PbCd2SeTe2 (P3m1)
functional: r2SCAN+rVV10
volume per atom: 27.9 Å3/atom